SevenNet-l3i5 (machine-learned potential) predicts that tetragonal Lu2Sr3O5Te (space group P4/mmm) (remark: without LO-TO splitting) has a top optical phonon of 673 cm⁻¹.